Calculated properties

With HSE06 ΔSCF on r2SCAN geometries, we obtain for an O atom (neighbours Zn at 1.89 Å (which has 4 O), Zn at 1.95 Å (5 O), In at 2.02 Å (5 O); 3.09 Å from the defect) at an O vacancy (charge +2; the missing O was bonded to 1 In, 1 Ga and 2 Zn; nearest metals In at 2.4 Å, Zn at 2.4 Å, Ga at 2.6 Å, Zn at 3.0 Å and Zn at 3.2 Å) in amorphous phase of InGaZnO4 (270 K/ps quench) (remark: not checked against measurements; a learned potential made the glass; without the cell's charged background, about 0.2 eV higher per unit of positive charge) an O 1s XPS binding energy shift vs. the mean over O atoms in the defect-free film of -1.00 eV.